## indium(III) phosphide, Vac$_{\mathrm{In}}$ center, charge -2, spin 1/2, about C3v symmetry, nucleus: P with 3 In at 2.51 to 2.53 Å, 4.0 Å from the atom with the most spin, mean of 3 alike
PBEsol on HSE06 geometries results
remark: the isotropic part lacks core polarization; in a test radical the isotropic part was over 25% off the all-electron value
isotropic ³¹P hyperfine coupling a: 40.5 MHz
axial ³¹P hyperfine coupling b (A∥ = a + 2b): 8.68 MHz

## zinc-blende GaP [F-43m], interstitial Ga, charge 0, spin 1/2, about Cs symmetry, nucleus: P with 4 Ga at 2.30 to 2.38 Å, 2.3 Å from the atom with the most spin
DD-PBE0 on HSE06 geometries results
remark: this charge is never the stable one; the state is in doubt; the isotropic part lacks core polarization
isotropic ³¹P hyperfine coupling a: 133 MHz
axial ³¹P hyperfine coupling b (A∥ = a + 2b): 17.5 MHz

## α-quartz silicon dioxide [P3$_{2}$21, trigonal], P$_{\mathrm{Si}}$–P$_{\mathrm{Si}}$, charge +1, spin 1/2, about C1 symmetry, nucleus: P with 4 O at 1.50 to 1.55 Å, part of the defect, 3.19 Å from the atom with the most spin
DD-PBE0 on HSE06 geometries results
remark: this charge is never the stable one; the isotropic part lacks core polarization
isotropic ³¹P hyperfine coupling a: 27.0 MHz
axial ³¹P hyperfine coupling b (A∥ = a + 2b): 7.59 MHz

## zinc-blende SiGe [F$\bar{4}$3m, cubic], Vac$_{\mathrm{Si}}$–P$_{\mathrm{Ge}}$, an ordered alloy, charge -1, spin 1, about C3v symmetry, nucleus: P with 3 Si at 2.30 Å, part of the defect, 3.72 Å from the atom with the most spin
r2SCAN on HSE06 geometries results
remark: the ground state is unsure; the isotropic part lacks core polarization
isotropic ³¹P hyperfine coupling a: -0.10 MHz
axial ³¹P hyperfine coupling b (A∥ = a + 2b): -0.01 MHz